DFT results

## monoclinic CaH2At2 (C2/m)
r2SCAN with spin–orbit coupling results
spin-orbit-induced spin splitting in the valence band: 0.00 meV
valence-band spin-splitting constant: 0.00 eV Å
energy separation of the spin-split conduction bands: 0.00 meV
conduction-band spin-splitting constant α: 0.00 eV Å

## monoclinic CaTa2O21P6 (C2/m)
r2SCAN with spin–orbit coupling results
spin-orbit-induced spin splitting in the valence band: 0.00 meV
valence-band spin-splitting constant: 0.00 eV Å
energy separation of the spin-split conduction bands: 0.00 meV
conduction-band spin-splitting constant α: 0.00 eV Å

## monoclinic As4Se2S3 (C2/c)
r2SCAN with spin–orbit coupling results
spin-orbit-induced spin splitting in the valence band: 0.00 meV
valence-band spin-splitting constant: 0.00 eV Å
energy separation of the spin-split conduction bands: 0.00 meV
conduction-band spin-splitting constant α: 0.00 eV Å

## orthorhombic SrBaSi4 (Pnma)
r2SCAN with spin–orbit coupling results
spin-orbit-induced spin splitting in the valence band: 0.00 meV
valence-band spin-splitting constant: 0.00 eV Å
energy separation of the spin-split conduction bands: 0.00 meV
conduction-band spin-splitting constant α: 0.00 eV Å